Computed values

## monoclinic Pt3Se4Te2 in Cm, monoclinic
DFT-LDA results
remark: doubtful: it includes the strain energy of another functional's geometry
ΔE_f: -0.4 eV/atom

## wurtzite ZnS, Si at the Zn position, substituted fraction x = 1/18
HSE06 hybrid DFT results
calculated largest eigenvalue gap in the neighborhood of the Fermi level: 1.892 eV
calculated highest occupied to lowest unoccupied eigenvalue gap: 1.892 eV
lab value: undoped ZnS (2H, P63mc): band gap 3.91 eV (2 K, gap at Gamma)

## tetragonal Ti5RhPd4 in P4/mmm, tetragonal, Sc at the Ti position (site 1 of 3), substituted fraction x = 1/20
r2SCAN meta-GGA results
density of states within about 0.4 eV of the Fermi energy: 1.152 states/eV per atom

## monoclinic BaScAuSe3 in P21/m, monoclinic
HISS results
calculated E_gap: 1.3 eV

## tetragonal Cu2GaAlSe4 in I-42m, tetragonal
r2SCAN meta-GGA results
lattice constant a: 5.542 Å
cell parameter along the c axis: 11.29 Å

## PbSn2SSe2 in I4/mmm, neutral S vacancy, 30-atom cell, from the pure elements
PET-OMat-S (machine-learned potential) results
E_f: 2.1 eV

## orthorhombic InGa7Sb8 in Fmm2, orthorhombic, Al at the Ga position (site 3 of 3), 14.3% Al-doped
r2SCAN meta-GGA results
calculated largest eigenvalue gap in the neighborhood of the Fermi level: 0.477 eV
calculated highest occupied to lowest unoccupied eigenvalue gap: 0.477 eV

## InAl4P2As3 in Cm, neutral As vacancy (site 3 of 3), 30-atom cell
AM05 results
remark: doubtful
total spin magnetic moment of the cell: 0.001 μ_B
maximum local spin moment: 0.000 μ_B

## hexagonal La6GaSn2 in P-62m, hexagonal, (10-10) facet, film thickness 21.2 Å
HSE06 hybrid DFT results
work function: 2.6 eV

## rock-salt NaCl, neutral Cl vacancy, 32-atom supercell
HSE06@PBE results
calculated largest eigenvalue gap in the neighborhood of the Fermi level: 4.734 eV
calculated highest occupied to lowest unoccupied eigenvalue gap: 0.862 eV
total spin magnetic moment of the cell: 1 μ_B
maximum local spin moment: 0.015 μ_B
lab value: undoped NaCl (NaCl structure, Fm-3m): band gap 8.6 eV

## cubic Ba2SnBiO6 in Fm-3m, cubic
DFT-LDA results
density of states within about 0.4 eV of the Fermi energy: 0.110 states/eV per atom

## tetragonal V5MoFe2 in I4/mmm, tetragonal, Cr at the Mo position, substituted fraction x = 1/4
DFT (PBEsol) results
density of states within about 0.4 eV of the Fermi energy: 0.800 states/eV per atom